Computed values

Formula & Symmetry & Method & Result \\
\hline
TiNb2WSe2 & C2/m & r²SCAN & magnetization M 0.00 μB per atom \\
Re$_2$Zn$_5$N$_8$ & P$\bar{4}$, tetragonal & HSE & formation energy from the elements 0.00 eV per atom \\
CaCu3Al2 & Cmmm & r²SCAN & shear modulus G 55 GPa; elastic modulus (E) 139 GPa \\
Ge3As4 & P-43m & the study of doping limits (r²SCAN, against HSE06's band edges) & n-type doping limit below the CBM -0.69 eV; VBM-referenced Fermi energy at the hole-doping limit -0.10 eV; doping limit (lesser of n-type and p-type) -0.69 eV \\
Sr$_4$Ba$_3$Ge$_{13}$ & P2$_1$/m, monoclinic & r²SCAN & shear modulus G 25 GPa; elastic modulus (E) 63 GPa \\
AuBa & Cmcm, orthorhombic & r²SCAN & formation energy from the elements -0.79 eV per atom \\
GaNaGe$_2$Se$_6$ & Cc, monoclinic & HSE & computed band-gap energy 2.34 eV \\
ordered Ga$_{0.5}$Al$_{1.5}$O$_3$ & Pc, monoclinic & r²SCAN & shear modulus G 147 GPa; elastic modulus (E) 369 GPa \\